Computed values

hexagonal Bi3Zr5N (P63/mcm, No. 193) / r2SCAN meta-GGA / volume-normalised absorption cross-section of a small spherical particle in water over 400–700 nm: 15 μm²/μm³ / volume-normalised absorption cross-section of a small spherical particle in water over 700–1350 nm: 4.6 μm²/μm³
rhombohedral Ag2Pd15Y2 (R-3m, No. 166) / r2SCAN meta-GGA / volume-normalised absorption cross-section of a small spherical particle in water over 400–700 nm: 17 μm²/μm³ / volume-normalised absorption cross-section of a small spherical particle in water over 700–1350 nm: 4.8 μm²/μm³
tetragonal RhFeZrSc (P4mm, No. 99) / r2SCAN meta-GGA / volume-normalised absorption cross-section of a small spherical particle in water over 400–700 nm: 13 μm²/μm³ / volume-normalised absorption cross-section of a small spherical particle in water over 700–1350 nm: 4.9 μm²/μm³
orthorhombic Zn2PtZr (Cmcm, No. 63) / r2SCAN meta-GGA / volume-normalised absorption cross-section of a small spherical particle in water over 400–700 nm: 16 μm²/μm³ / volume-normalised absorption cross-section of a small spherical particle in water over 700–1350 nm: 5.6 μm²/μm³
Hf2IrGa (P21/m) / r2SCAN meta-GGA / volume-normalised absorption cross-section of a small spherical particle in water over 400–700 nm: 14 μm²/μm³ / volume-normalised absorption cross-section of a small spherical particle in water over 700–1350 nm: 4.9 μm²/μm³
monoclinic Au2Pd3Zr2 (C2/m, No. 12) / r2SCAN meta-GGA / volume-normalised absorption cross-section of a small spherical particle in water over 400–700 nm: 10 μm²/μm³ / volume-normalised absorption cross-section of a small spherical particle in water over 700–1350 nm: 4.1 μm²/μm³
rhombohedral AlGa2Ca4 (R-3m, No. 166) / r2SCAN meta-GGA / volume-normalised absorption cross-section of a small spherical particle in water over 400–700 nm: 24 μm²/μm³ / volume-normalised absorption cross-section of a small spherical particle in water over 700–1350 nm: 5.7 μm²/μm³
Ta5Mo4Pt (P4/mmm) / r2SCAN meta-GGA / volume-normalised absorption cross-section of a small spherical particle in water over 400–700 nm: 12 μm²/μm³ / volume-normalised absorption cross-section of a small spherical particle in water over 700–1350 nm: 3.8 μm²/μm³
tetragonal SnGa3Ir4Y2 (P-4m2, No. 115) / r2SCAN meta-GGA / volume-normalised absorption cross-section of a small spherical particle in water over 400–700 nm: 16 μm²/μm³ / volume-normalised absorption cross-section of a small spherical particle in water over 700–1350 nm: 5.8 μm²/μm³
orthorhombic Sn5Mg3 (Cmmm, No. 65) / r2SCAN meta-GGA / volume-normalised absorption cross-section of a small spherical particle in water over 400–700 nm: 7.7 μm²/μm³ / volume-normalised absorption cross-section of a small spherical particle in water over 700–1350 nm: 1.6 μm²/μm³
monoclinic Sn2RhSr2 (C2/m, No. 12) / r2SCAN meta-GGA / volume-normalised absorption cross-section of a small spherical particle in water over 400–700 nm: 24 μm²/μm³ / volume-normalised absorption cross-section of a small spherical particle in water over 700–1350 nm: 8.0 μm²/μm³
tetragonal TaZr2ScO (P4/mmm, No. 123) / r2SCAN meta-GGA / volume-normalised absorption cross-section of a small spherical particle in water over 400–700 nm: 16 μm²/μm³ / volume-normalised absorption cross-section of a small spherical particle in water over 700–1350 nm: 4.6 μm²/μm³
tetragonal RhRbAs (P4/nmm, No. 129) / r2SCAN+rVV10 / volume-normalised absorption cross-section of a small spherical particle in water over 400–700 nm: 19 μm²/μm³ / volume-normalised absorption cross-section of a small spherical particle in water over 700–1350 nm: 14 μm²/μm³
tetragonal Al2ScLa2 (P4/mbm, No. 127) / r2SCAN meta-GGA / volume-normalised absorption cross-section of a small spherical particle in water over 400–700 nm: 21 μm²/μm³ / volume-normalised absorption cross-section of a small spherical particle in water over 700–1350 nm: 6.5 μm²/μm³
SrMgZnIn2 (I4mm) / r2SCAN meta-GGA / volume-normalised absorption cross-section of a small spherical particle in water over 400–700 nm: 14 μm²/μm³ / volume-normalised absorption cross-section of a small spherical particle in water over 700–1350 nm: 6.0 μm²/μm³
cubic Zn4NbSc (F-43m, No. 216) / r2SCAN meta-GGA / volume-normalised absorption cross-section of a small spherical particle in water over 400–700 nm: 14 μm²/μm³ / volume-normalised absorption cross-section of a small spherical particle in water over 700–1350 nm: 5.1 μm²/μm³
monoclinic Al3Ga5 (C2/m, No. 12) / r2SCAN meta-GGA / volume-normalised absorption cross-section of a small spherical particle in water over 400–700 nm: 1.5 μm²/μm³ / volume-normalised absorption cross-section of a small spherical particle in water over 700–1350 nm: 0.51 μm²/μm³
TiFe2Al5 (I4/mmm) / r2SCAN meta-GGA / volume-normalised absorption cross-section of a small spherical particle in water over 400–700 nm: 13 μm²/μm³ / volume-normalised absorption cross-section of a small spherical particle in water over 700–1350 nm: 4.4 μm²/μm³
monoclinic Sn2Au4Ca3 (C2/m, No. 12) / r2SCAN meta-GGA / volume-normalised absorption cross-section of a small spherical particle in water over 400–700 nm: 23 μm²/μm³ / volume-normalised absorption cross-section of a small spherical particle in water over 700–1350 nm: 6.6 μm²/μm³
tetragonal InZnCoLa2 (P4/mmm, No. 123) / r2SCAN meta-GGA / volume-normalised absorption cross-section of a small spherical particle in water over 400–700 nm: 20 μm²/μm³ / volume-normalised absorption cross-section of a small spherical particle in water over 700–1350 nm: 5.1 μm²/μm³
trigonal IrRhFe (P3m1, No. 156) / r2SCAN meta-GGA / volume-normalised absorption cross-section of a small spherical particle in water over 400–700 nm: 9.5 μm²/μm³ / volume-normalised absorption cross-section of a small spherical particle in water over 700–1350 nm: 2.2 μm²/μm³
orthorhombic GaZnY (Imm2, No. 44) / r2SCAN meta-GGA / volume-normalised absorption cross-section of a small spherical particle in water over 400–700 nm: 19 μm²/μm³ / volume-normalised absorption cross-section of a small spherical particle in water over 700–1350 nm: 6.4 μm²/μm³
orthorhombic AlAuMgCa (Amm2, No. 38) / r2SCAN meta-GGA / volume-normalised absorption cross-section of a small spherical particle in water over 400–700 nm: 17 μm²/μm³ / volume-normalised absorption cross-section of a small spherical particle in water over 700–1350 nm: 6.5 μm²/μm³
LaPtGe (P-6m2) / r2SCAN meta-GGA / volume-normalised absorption cross-section of a small spherical particle in water over 400–700 nm: 20 μm²/μm³ / volume-normalised absorption cross-section of a small spherical particle in water over 700–1350 nm: 5.8 μm²/μm³
monoclinic Sn4PdRh3 (Pm, No. 6) / r2SCAN meta-GGA / volume-normalised absorption cross-section of a small spherical particle in water over 400–700 nm: 16 μm²/μm³ / volume-normalised absorption cross-section of a small spherical particle in water over 700–1350 nm: 4.7 μm²/μm³
tetragonal CuPt2Sc (P4/mmm, No. 123) / r2SCAN meta-GGA / volume-normalised absorption cross-section of a small spherical particle in water over 400–700 nm: 9.6 μm²/μm³ / volume-normalised absorption cross-section of a small spherical particle in water over 700–1350 nm: 1.8 μm²/μm³
hexagonal FeWB4 (P-6m2, No. 187) / r2SCAN meta-GGA / volume-normalised absorption cross-section of a small spherical particle in water over 400–700 nm: 13 μm²/μm³ / volume-normalised absorption cross-section of a small spherical particle in water over 700–1350 nm: 5.7 μm²/μm³
hexagonal Zn2AuCa2As3 (P63/mmc, No. 194) / r2SCAN meta-GGA / volume-normalised absorption cross-section of a small spherical particle in water over 400–700 nm: 5.8 μm²/μm³ / volume-normalised absorption cross-section of a small spherical particle in water over 700–1350 nm: 1.7 μm²/μm³
cubic GaRuNiCr (F-43m, No. 216) / r2SCAN meta-GGA / volume-normalised absorption cross-section of a small spherical particle in water over 400–700 nm: 11 μm²/μm³ / volume-normalised absorption cross-section of a small spherical particle in water over 700–1350 nm: 3.5 μm²/μm³
HfCuZn2 (F-43m) / r2SCAN meta-GGA / volume-normalised absorption cross-section of a small spherical particle in water over 400–700 nm: 16 μm²/μm³ / volume-normalised absorption cross-section of a small spherical particle in water over 700–1350 nm: 7.0 μm²/μm³
orthorhombic Zn4Hf3Mg (Pmmm, No. 47) / r2SCAN meta-GGA / volume-normalised absorption cross-section of a small spherical particle in water over 400–700 nm: 14 μm²/μm³ / volume-normalised absorption cross-section of a small spherical particle in water over 700–1350 nm: 4.3 μm²/μm³
hexagonal Ru2ZrBa3O9 (P63/mmc, No. 194) / r2SCAN meta-GGA / volume-normalised absorption cross-section of a small spherical particle in water over 400–700 nm: 7.5 μm²/μm³ / volume-normalised absorption cross-section of a small spherical particle in water over 700–1350 nm: 4.2 μm²/μm³